{"compound": "Nd2Rh2CuGe3", "space_group": "Amm2", "method": "r2SCAN meta-GGA", "remark": "4f moments left out", "net moment [μB/atom]": 0.00}